First-principles data

Crystal  Symmetry  Theory  Shear modulus [GPa]  Young's modulus [GPa]
monoclinic CsNiO$_2$  C2/c  r2SCAN  12  32
pentahydrite (MgSO$_4$·5H$_2$O)  -  r2SCAN+rVV10  19  50
triclinic Mg$_2$ScCr$_3$O$_6$(CO$_3$)$_2$  P1  r2SCAN  71  178
cubic Rb$_3$AgO  Pm-3m  r2SCAN  10  24
triclinic Ca$_2$Bi$_2$(AsO$_4$)(PO$_4$)$_2$Cl  P1  r2SCAN  32  81
Al2VO4  R-3m  r2SCAN+U  54  133
rhombohedral Ta$_6$Co$_6$Si  R-3m  PBEsol  131  335
Li6Nb4Mn5H30  I-4  r2SCAN  67  164
hexagonal Mn$_2$InC  P6$_3$/mmc  r2SCAN  91  222
wurtzite-stannite Cu$_2$MgSiS$_4$  -  r2SCAN  31  83
vacancy-ordered double perovskite cesium hexachlorostannate  -  r2SCAN  7  17
orthorhombic Sc$_2$NiCu  Amm2  r2SCAN  29  78
trigonal TiVMn$_3$Sn  P3m1  PBEsol  107  273
PbNi6O8  Fm-3m  r2SCAN+U  85  216
low-temperature red lead  -  r2SCAN+rVV10  14  37
trigonal B$_5$C$_{36}$N$_5$  P3m1  r2SCAN  108  259